DFT results

Crystal, Symmetry, System, Functional, Remark, Result
"fluorinated bixbyite In2O3(111), with 3.4 bridging F per nm²", -, "surface In atom (bonded to 5 O, and to Cl of the adsorbate; 1.3 Å below the adsorbate-free surface's top heavy atom) beside reacted SiMe3Cl (split into C3H9FSi (with F from the slab, with no bond to the surface) and Cl (on In)), coverage 0.56 per nm²", r2SCAN on r2SCAN+rVV10 geometries, other products may be lower, "ground-state q_Bader(In) 1.91 e; Bader charge on In in the core-hole state, including the charge of the hole 2.32 e"
zinc-blende InP, F-43m, "P on In's site next to P on In's site, charge 0", DFT-r2SCAN, -, mean Bader charge per atom for 2 In atoms lying 3.4 Å from the defect center 0.82 e; Bader charge on a single P atom at 3.6 Å from the defect centre -0.59 e; Bader charge on a single P atom at 3.7 Å from the defect centre -0.58 e; Bader charge on a single P atom at 4.0 Å from the defect centre -0.59 e; Bader charge on a single In atom at 4.1 Å from the defect centre 0.83 e; Bader charge on a single P atom at 4.7 Å from the defect centre -0.82 e
Ti2AlN, "P63/mmc, #194", indium incorporated on the nitrogen sublattice (InN), DFT-r2SCAN, -, QTAIM atomic charge q(In) -1.03 e; In magnetic moment 0 Bohr magnetons; defect relaxation volume 27.5 Å³; minimum In-Ti distance 2.42 angstrom; minimum In-N distance 3.03 angstrom
In_i in amorphous WO3, -, "charge +3, mean over cells", DFT-r2SCAN, a learned potential made the glass, QTAIM charge of In at the transition state of migration 2.02 e; total magnetic moment at the transition state of migration 0.0 Bohr magnetons; dNN(In) at the migration transition state 1.98 angstrom; host strain energy at the saddle point of the hop 4.05 eV